compound & system & functional & remark & result \\
\hline
the aqueous cleavage of the Si-Si bond of Si(SiH3)2(OH)-SiH3 (a cluster model of silicon) by OH⁻ & 4 further explicit waters, etchant at 1 mol/L, associative path & ωB97M-V/SMD//B3LYP-D4 & this method missed its lab check; the change with temperature is unreliable & free energy of activation ΔG$_{act}$ (80 °C, max. rise from reactants or any prior minimum) 39.1 kJ/mol; log10 of the Eyring rate constant per bond (s⁻¹) at 80 °C and 1 M etchant 7.1 \\
Ru(dmbd)(CO)3 adsorbed on Ru(10-15) & dmbd: 2,3-dimethylbutadiene & detailed balance with unit sticking on optB88-vdW//rev-vdW-DF2 & the same calculation in rev-vdW-DF2 missed its lab check on binding energies & log10 k$_{des}$(200 °C) in s⁻¹ -30.2; log10 k$_{des}$(300 °C) in s⁻¹ -21.5; log10 k$_{des}$(400 °C) in s⁻¹ -15.4 \\